cadmium telluride, oxygen interstitial
functional: DD-RSH-CAM
nearest-neighbour distance d_NN of O (neighbour: Te), charge 0: 1.88 Å
nearest-neighbour distance d_NN of O (neighbour: Cd), charge -2: 2.22 Å